Simulation summary

- chalcopyrite SnZnSb₂: r2SCAN+rVV10 cohesive energy 2.77 eV per atom
- hambergite (Be₂BO₄H): r2SCAN+rVV10 cohesive energy 6.04 eV per atom